Simulation summary

the reaction of adsorbed Ti(CH3)I3 with adsorbed H to form adsorbed TiI3 and adsorbed CH4 on the Al-terminated (110) facet of Al3Ti was studied in optB88-vdW//rev-vdW-DF2 (remark: this method puts whole depositions too far uphill), where its ΔE_rxn (species adsorbed separately) equals -0.41 eV.